cubic KTl3Br4 (Pm-3m, cubic); LDA; formation energy from the elements -1.22 eV atom⁻¹
orthorhombic Na2Pt3Se4 (Fmmm, orthorhombic); PBEsol; formation energy from the elements -0.51 eV atom⁻¹
Zn2ScAl3O8 (R-3m); PBEsol; formation energy from the elements -2.73 eV atom⁻¹
Mg2ScZrAu2In2 (P-4m2); vdW-DF3-opt2; formation energy from the elements -0.46 eV atom⁻¹
tetragonal CuTl3As2Se2 (P-4m2, tetragonal); PBEsol; formation energy from the elements -0.01 eV atom⁻¹
rhombohedral Y2Co3Al (R-3m, rhombohedral); PET-OMat-S (machine-learned potential); formation energy from the elements -0.30 eV atom⁻¹
tetragonal Ti2FeIr2PtAl2 (P-4m2, tetragonal); PBEsol; formation energy from the elements -0.87 eV atom⁻¹
tetragonal KCuC2 (P4/mmm, tetragonal); RPA@r²SCAN; formation energy from the elements 0.19 eV atom⁻¹